DFT results

- α-cristobalite SiO2(101) with 4.9 single silanols per nm², reaction O-BH2* + NH3 → O-BH(NH2)* + H2 (co-reactant's ligand exchange; following O-H* + BH3 → O-BH2* + H2; the grafted B is bonded to one O of the surface), 1.63 nm² cell: HSE06-D3(BJ)//r²SCAN+rVV10 (remark: r2SCAN+rVV10 missed its lab check on barriers) E(TS) − E(adsorbed reactants) 1.17 eV, ETS relative to the separated reactants -0.22 eV, reverse barrier height measured from the adsorbed product state 1.13 eV